Calculated properties

At the transition-state theory on r2SCAN+rVV10 level, the reaction O-H* + SiMe2Cl2 → O-SiMe2Cl* + HCl (first ligand exchange) on amorphous SiO2 with a surface OH density of 4.1 nm⁻² (cell area 1.45 nm²) (remark: this method missed its lab check on barriers; one patch of a glass that a learned potential made) shows a log_10 r for barrier crossing from the gas phase (r in s⁻¹ per unoccupied site, p = 1 Torr, T = 100 °C) of -6.8, a log_10 r for barrier crossing from the gas phase (r in s⁻¹ per unoccupied site, p = 1 Torr, T = 200 °C) of -5.3, a log_10 r for barrier crossing from the gas phase (r in s⁻¹ per unoccupied site, p = 1 Torr, T = 300 °C) of -4.3, a log_10 r for barrier crossing from the gas phase (r in s⁻¹ per unoccupied site, p = 1 Torr, T = 400 °C) of -3.6, a log_10 k(100 °C) for barrier crossing by the adsorbed reactant (k in s⁻¹) of -5.4 and a log_10 k(200 °C) for barrier crossing by the adsorbed reactant (k in s⁻¹) of -1.8.
According to transition-state theory on rev-vdW-DF2//r2SCAN+rVV10, the etch step (*Ge)Ge(OH)3 + HF(g) → *GeH + GeF(OH)3(g) (HF breaking the last Ge-Ge back bond; once the site has reacted with 2 H2O) on Ge(111):H (1 H per top Ge) (cell area 1.25 nm²) (remark: r2SCAN+rVV10 missed its lab check on barriers) has a common logarithm of the rate in s⁻¹ per empty site for crossing the barrier from the gas at 1 Torr and 25 °C of -18.5, a common logarithm of the rate in s⁻¹ per empty site for crossing the barrier from the gas at 1 Torr and 250 °C of -9.6, a common logarithm of the rate in s⁻¹ per empty site for crossing the barrier from the gas at 1 Torr and 600 °C of -4.7, a log10 of the forward rate constant (s⁻¹) at 25 °C, starting from the adsorbed reactant of -16.3, a log10 of the forward rate constant (s⁻¹) at 250 °C, starting from the adsorbed reactant of -4.0 and a log10 of the forward rate constant (s⁻¹) at 600 °C, starting from the adsorbed reactant of 2.6.
According to transition-state theory on HSE06-D3(BJ)//r2SCAN+rVV10, the reaction N-H* + BF3 → N-BF2* + HF (first ligand exchange) on β-Si3N4(0001) with respective NH2 and NH surface densities of 6.0 and 6.0 nm⁻² (cell area 1.50 nm²) (remark: r2SCAN+rVV10 missed its lab check on barriers; a lower path may exist) has a log_10 r for barrier crossing from the gas phase (r in s⁻¹ per unoccupied site, p = 1 Torr, T = 400 °C) of -1.2, a log_10 k(100 °C) for barrier crossing by the adsorbed reactant (k in s⁻¹) of -9.5, a log_10 k(200 °C) for barrier crossing by the adsorbed reactant (k in s⁻¹) of -4.8, a log_10 k(300 °C) for barrier crossing by the adsorbed reactant (k in s⁻¹) of -1.8 and a log_10 k(400 °C) for barrier crossing by the adsorbed reactant (k in s⁻¹) of 0.4.
At the transition-state theory on rev-vdW-DF2//r2SCAN+rVV10 level, the etch step (*Si)(*SiH)2SiBr + HBr(g) → (*SiH)2SiBr2 + *SiH (HBr breaking the Si-Si back bond) on Si(110):H (1 H per top Si) (cell area 1.25 nm²) (remark: r2SCAN+rVV10 missed its lab check on barriers) shows a common logarithm of the rate in s⁻¹ per empty site for crossing the barrier from the gas at 1 Torr and 25 °C of -29.1, a common logarithm of the rate in s⁻¹ per empty site for crossing the barrier from the gas at 1 Torr and 250 °C of -15.2, a common logarithm of the rate in s⁻¹ per empty site for crossing the barrier from the gas at 1 Torr and 600 °C of -7.7, a log10 of the forward rate constant (s⁻¹) at 25 °C, starting from the adsorbed reactant of -22.8 and a log10 of the forward rate constant (s⁻¹) at 250 °C, starting from the adsorbed reactant of -7.6.
At the transition-state theory on rev-vdW-DF2//r2SCAN+rVV10 level, the etch step (*Si)3CH + CF3(g) → (*Si)3C• + CHF3(g) (CF3• taking H) on 4H-SiC(000-1) with a monolayer of H (one on each outermost C atom) (cell area 0.98 nm²) (remark: r2SCAN+rVV10 missed its lab check on barriers; on the hexagonally stacked one of this polytype's two terraces; semilocal DFT tends to lower or remove radicals' barriers) shows a common logarithm of the rate in s⁻¹ per empty site for crossing the barrier from the gas at 1 Torr and 250 °C of 4.5 and a common logarithm of the rate in s⁻¹ per empty site for crossing the barrier from the gas at 1 Torr and 600 °C of 3.9.
At the transition-state theory on HSE06-D3(BJ)//r2SCAN+rVV10 level, the ligand transfer F* + SiHCl(CH3)2 → Cl* + SiHF(CH3)2, which hands Cl to a top Ga atom (originally bonded to 6 F) on sixfold-coordinated site on GaF3(01-12) (2.01 nm² supercell) (remark: r2SCAN+rVV10 missed its lab check on barriers; a lower path may exist) shows a log10 of the pseudo-first-order rate constant in s⁻¹ per free site, from the gas at 1 Torr and 150 °C of 1.0, a log10 of the pseudo-first-order rate constant in s⁻¹ per free site, from the gas at 1 Torr and 250 °C of 0.9, a log10 of the pseudo-first-order rate constant in s⁻¹ per free site, from the gas at 1 Torr and 350 °C of 0.8, a base-10 logarithm of the forward rate constant in s⁻¹ at 150 °C, with the adsorbed state as the initial state of 1.2, a base-10 logarithm of the forward rate constant in s⁻¹ at 250 °C, with the adsorbed state as the initial state of 3.4 and a base-10 logarithm of the forward rate constant in s⁻¹ at 350 °C, with the adsorbed state as the initial state of 4.9.
According to transition-state theory on HSE06-D3(BJ)//r2SCAN+rVV10, the ligand transfer F* + SiFCl3 → Cl* + SiF2Cl2, which hands Cl to a top Hf atom (originally bonded to 5 F and 3 O) on F-terminated m-HfO2(-111) (18.3 F nm⁻²) (1.31 nm² supercell) (remark: r2SCAN+rVV10 missed its lab check on barriers; the barrier may be largely the molecule's release from another site; the products lie above the transition state; the starting site has a lower form; the surface is metastable, as it has a lower form) has a log10 of the pseudo-first-order rate constant in s⁻¹ per free site, from the gas at 1 Torr and 150 °C of -7.0, a log10 of the pseudo-first-order rate constant in s⁻¹ per free site, from the gas at 1 Torr and 250 °C of -5.7, a log10 of the pseudo-first-order rate constant in s⁻¹ per free site, from the gas at 1 Torr and 350 °C of -4.8, a base-10 logarithm of the forward rate constant in s⁻¹ at 150 °C, with the adsorbed state as the initial state of -2.3, a base-10 logarithm of the forward rate constant in s⁻¹ at 250 °C, with the adsorbed state as the initial state of 0.4 and a base-10 logarithm of the forward rate constant in s⁻¹ at 350 °C, with the adsorbed state as the initial state of 2.2.
At the transition-state theory on HSE06-D3(BJ)//r2SCAN+rVV10 level, the etch step SOCl2(g) → 2 Cl (each on 1 W) + SO (on 1 O) (SOCl2 breaking its S-Cl bond) on clean (001)-oriented slab of monoclinic WO3 (1.08 nm² supercell) (remark: not checked against measurements) shows a log10 of the pseudo-first-order rate constant in s⁻¹ per free site, from the gas at 1 Torr and 25 °C of -5.3, a log10 of the pseudo-first-order rate constant in s⁻¹ per free site, from the gas at 1 Torr and 250 °C of -3.0, a log10 of the pseudo-first-order rate constant in s⁻¹ per free site, from the gas at 1 Torr and 600 °C of -1.6, a base-10 logarithm of the forward rate constant in s⁻¹ at 25 °C, with the adsorbed state as the initial state of -3.7, a base-10 logarithm of the forward rate constant in s⁻¹ at 250 °C, with the adsorbed state as the initial state of 3.0 and a base-10 logarithm of the forward rate constant in s⁻¹ at 600 °C, with the adsorbed state as the initial state of 6.5.
According to transition-state theory on r2SCAN+rVV10, the reaction GaCl3(g) → GaCl2* + Cl* (dissociative adsorption; GaCl2 goes to the Ga atom and Cl to the As atom) at two top atoms that face each other across a trough (bare Ga and bare As) on clean GaAs(110) surface (1.35 nm² supercell) (remark: this method missed its lab check on barriers; a higher saddle may lie on the way) has a lg(r/s⁻¹) per free surface site, gas → TS, 1 Torr, 700 °C of 0.3, a base-10 logarithm of the rate constant (s⁻¹) at 400 °C, with the adsorbed state as the initial state of -4.8, a base-10 logarithm of the rate constant (s⁻¹) at 550 °C, with the adsorbed state as the initial state of -1.5 and a base-10 logarithm of the rate constant (s⁻¹) at 700 °C, with the adsorbed state as the initial state of 0.9.